Simulation summary

ωB97M-V/C-PCM//B3LYP-D4 predicts that silicon–hydrogen bond cleavage by the HF₂⁻ ion in water for silicon modeled as a Si(SiH₃)(OH)₂-H cluster (3 further explicit waters, etchant at 1 mol/L, associative path) (remark: this method missed its lab check; the change with temperature is unreliable) has a log10(k_Eyring/s⁻¹) per bond at 80 °C with 1 mol/L etchant of 4.0.
rev-vdW-DF2 on r2SCAN+rVV10 geometries predicts that one Ca atom on free-standing monolayer 1H-WSe2 with two Se vacancies, one in each face and as close as they can be (remark: the same calculation in r2SCAN+rVV10 missed its lab check) has an E_ads at the most favorable site, referenced to the isolated atom, positive for binding of 2.70 eV, a transition-state energy for penetration relative to the free atom of 1.75 eV, a most favorable site energy, adatom on the perfect sheet as reference of -2.05 eV and a ΔETS for passing through the sheet (ref. adatom on pristine sheet) of 2.39 eV.
ωB97M-V//PBE0-D3(BJ) predicts that the gas-phase reaction Pt(MeCp)Me3 + HF → Pt(MeCp)Me2F + CH4 (remark: not checked against measurements) has a ΔH(298 K) of reaction of 4.6 kJ mol⁻¹, a Gibbs free energy of reaction at 298 K and 1 bar of 6 kJ mol⁻¹, a Gibbs free energy of reaction at 500 K and 1 bar of 7 kJ mol⁻¹ and a Gibbs free energy of reaction at 700 K and 1 bar of 9 kJ mol⁻¹.
dielectric-dependent r2SCAN hybrid on r2SCAN geometries predicts that Pt on Si's site at the perfect 60° dislocation in Si (Fd-3m) (Burgers vector 1/2⟨110⟩, line along ⟨110⟩, glide plane (111), core structure: glide set, with a 5/7 ring and its core atoms paired along the line, one defect per 15.4 Å of line) (remark: the same calculation in r2SCAN missed its lab check) has a defect–dislocation binding energy for q = 0, positive for attraction of 1.75 eV.
rev-vdW-DF2 on r2SCAN+rVV10 geometries predicts that one Co atom on defect-free freestanding single-layer 1T-TiS₂ (remark: the same calculation in r2SCAN+rVV10 missed its lab check) has an E_ads at the most favorable site, referenced to the isolated atom, positive for binding of 4.46 eV and a transition-state energy for penetration relative to the free atom of -2.75 eV.
PBEsol predicts that a MIM capacitor stack with an amorphous SiO₂ dielectric, Mo(110) electrodes and 1.8 added O atoms per nm² (interface 2) (remark: one small model of the interface; the same calculation in HSE06 failed its lab check on electron barriers) has an EF − E_VBM of the oxide of 3.40 eV.
ωB97M-V/SMD//B3LYP-D4 predicts that the first transition state in the aqueous cleavage of the Si-N bond of Si(NH2)(OH)2-NH2 (a cluster model of silicon nitride) by OH⁻ (3 further explicit waters, etchant at 1 mol/L, associative path; at this point: Si-O forms and H transfer) has a Wiberg bond index (WBI) for the Si-N bond to the departing group of 0.80, an intrinsic atomic orbital partial charge on the central silicon atom of 1.82 e, an IAO charge on the leaving N of -1.06 e and a Wiberg index of the developing Si···O bond of 0.15.
rev-vdW-DF2 predicts that the sublimation Al3(OMe)3Cl6(s) → Al3(OMe)3Cl6(g) (molecular crystal, space group P21/c, 4 formula units per primitive cell) (remark: this method missed its lab check on differences between like compounds) has a ΔZPVE (solid → vapor) of -3.4 kJ mol⁻¹.